DFT results

| crystal | symmetry | system | measured | method | remark | result |
|---|---|---|---|---|---|---|
| orthorhombic antimony(III) telluride (Sb2Te3) | Pnma | - | Sb2Te3 (phase not stated): band gap 0.3 eV (thermal gap, slowly crystallized samples; zero gap also reported) | HSE06@PBE | - | computed band gap 0.6 eV |
| trigonal Sc2InN3 | P-3m1 | sulfur incorporated on the nitrogen sublattice (SN) (next to 6 Sc), 1 in 12 | - | r2SCAN+rVV10 | - | substitution energy 1.5 eV |
| orthorhombic WSSe | Imm2 | freestanding sheet, 1 layer | - | rev-vdW-DF2 | - | cleavage energy 0.4 J/m² |
| ZrN | P63/mmc | (10-10) surface, 5.5 Å film | - | r²SCAN | doubtful: it includes the strain energy of another functional's geometry | surface energy 2.1 J/m² |
| monoclinic ordered ScTa0.5Nb0.5O4 | P2 | - | - | GGA-PBE | - | mean distance from Ta to its 6 nearest neighbours 2.019 Å; mean distance from Nb to its 6 nearest neighbours 2.021 Å |
| O1-nickel dioxide | - | copper incorporated on the nickel sublattice (CuNi), under -0.5% of biaxial strain in the (0001) plane, 1 in 9 | - | PBE+D3(BJ) | - | lattice constant a 2.804 Å; lattice constant c 4.391 Å; mean distance from the doped site to its 6 nearest neighbours 1.929 Å; change in volume per atom -0.393 % |
| orthorhombic Ti2ZrRuO8 | Immm | - | - | SevenNet-0 (machine-learned potential) | - | transverse speed of sound in a polycrystal 3.751 km/s; elastic Debye temperature 556.7 K |
| orthorhombic W3VS8 | Pmm2 | neutral tungsten self-interstitial (W_i), 24-atom cell | - | PBE+D3(BJ) | doubtful: the cells may differ in a second way, such as a distortion that only some of them made, so their differences needn't come from the stated change | density of states within about 0.4 eV of the Fermi level 0.190 states/eV per atom |